Simulation summary

1. NaTlCoCl₄ [P2₁/m]: DFT-HSE06 calculated Eg^dir 4.37 eV, calculated SOC-corrected band gap 4.32 eV
2. ordered Rb₂AuBr₀.₅Cl₀.₅ [P2/m]: DFT-HSE06 calculated Eg^dir 3.36 eV, calculated SOC-corrected band gap 3.24 eV, calculated minimum vertical band gap in the presence of SOC 3.34 eV
3. Mn₂Pd₃O₈ [C2/m]: DFT-HSE06 calculated Eg^dir 2.16 eV
4. Co₂Mn₃Cr₃O₁₆ [Cm]: DFT-HSE06 calculated Eg^dir 0.46 eV
5. C-type InP3O9 [Cc]: DFT-HSE06 calculated Eg^dir 6.65 eV, calculated SOC-corrected band gap 6.65 eV [measured: InP3O9 (phase not stated): band gap = 5.6 eV]
6. NaNi2CoF8 [Cmmm]: DFT-HSE06 calculated Eg^dir 2.68 eV
7. Sr3GeS4 [Pmmm]: r²SCAN+rVV10 calculated Eg^dir 1.90 eV
8. MgCuP [P6₃mc]: DFT-HSE06 calculated Eg^dir 1.21 eV, calculated SOC-corrected band gap 0.98 eV
9. C₆H₄CuN₂O₁₀ [C2/c]: r²SCAN+U+rVV10 calculated Eg^dir 2.10 eV
10. SrLa₂Cu₂O₆ [I4/mmm]: DFT-HSE06 calculated Eg^dir 3.23 eV
11. NbVO4 [P21/c]: r²SCAN+U calculated Eg^dir 1.23 eV
12. SnSiO₃ [R-3]: DFT-HSE06 calculated Eg^dir 3.90 eV, calculated SOC-corrected band gap 2.34 eV, calculated minimum vertical band gap in the presence of SOC 3.89 eV
13. EuYbI₄ [P2/m]: DFT-HSE06 calculated Eg^dir 2.81 eV
14. CaNiGe2O6 [C2/c]: DFT-HSE06 calculated Eg^dir 4.36 eV
15. Ag₂Se₂O₇ [P2₁/c]: DFT-HSE06 calculated Eg^dir 2.26 eV, calculated SOC-corrected band gap 1.95 eV
16. K2Au2USe4 [C2/m]: r²SCAN+rVV10 calculated Eg^dir 0.47 eV